Task: estimate the r2SCAN+D3(BJ)-ATM result for tetragonal PSiTa₂ (No. 99) (in the unit cell of W₂SiP).
Answer: ab-plane ρ × λ 9.757 10⁻¹⁶ Ω m² and product of resistivity and electron mean free path along the c direction 24.82 10⁻¹⁶ Ω m²

Q: What does DFT-PBEsol give for SrNiSO6 (P312)?
A: The Debye temperature from elastic constants is 555.4 K.